Computed values

Q: What does HISS give for VAg$_4$ (space group C2/m)?
A: The computed band gap is 0.00 eV.

Task: estimate the HISS result for NbAuLi (space group Cmme) (at 6 GPa).
Answer: average DOS within approximately ±0.2 eV of the Fermi level 0.336 states/eV per atom